According to r²SCAN, PaCeLi2Se4 (P2/m, No. 10) has a plasma frequency of 0.76 eV, a rms Fermi velocity of 1.52 ×10⁵ m/s, a resistivity times mean free path of 146 ×10⁻¹⁶ Ω m², a lowest plasma frequency of 0.68 eV, a highest plasma frequency of 0.80 eV and a resistivity times mean free path along best axis of 123 ×10⁻¹⁶ Ω m².